CaPd4In6 (I-42m) by r2SCAN meta-GGA → interband ε2 at 3 eV 12, interband ε2 at 5 eV 5.0
orthorhombic CaIn₄ (Imma) by r2SCAN meta-GGA → interband ε2 at 0.5 eV 159, interband ε2 at 0.75 eV 88, interband ε2 at 1 eV 57, interband ε2 at 1.25 eV 47, interband ε2 at 1.5 eV 31, interband ε2 at 2 eV 16
tetragonal LaMgAgGe₂ (I4̄m2) by r2SCAN meta-GGA → interband ε2 at 3 eV 15, interband ε2 at 5 eV 8.4
ZrSeI (Pmmn) by r²SCAN+rVV10 → interband ε2 at 0.5 eV 1.3, interband ε2 at 0.75 eV 0.57, interband ε2 at 1 eV 0.49, interband ε2 at 1.25 eV 0.71, interband ε2 at 1.5 eV 0.99, interband ε2 at 2 eV 2.7
orthorhombic V₄Ru₃Ir (Pmmm) by r2SCAN meta-GGA → interband ε2 at 0.5 eV 56, interband ε2 at 0.75 eV 35, interband ε2 at 1 eV 30, interband ε2 at 1.25 eV 31, interband ε2 at 1.5 eV 30, interband ε2 at 2 eV 31
hexagonal SrFe₂Rh₃ (P6/mmm) by r2SCAN meta-GGA → interband ε2 at 3 eV 13, interband ε2 at 5 eV 5.3
TiCoRuSn (F-43m) by r2SCAN meta-GGA → interband ε2 at 0.5 eV 30, interband ε2 at 0.75 eV 16, interband ε2 at 1 eV 8.5, interband ε2 at 1.25 eV 16, interband ε2 at 1.5 eV 19, interband ε2 at 2 eV 12
hexagonal Sr₂Mg₆Au₃ (P6̄2m) by r2SCAN meta-GGA → interband ε2 at 3 eV 2.7, interband ε2 at 5 eV 3.0